Simulation summary

When Co-site Li (6-fold site) in Ti4Co7Ge6 [Im-3m] (1 in 14) is calculated with DFT-PBEsol, the electronic DOS in a window of about ±0.4 eV centered on the Fermi energy is 0.820 states/eV per atom.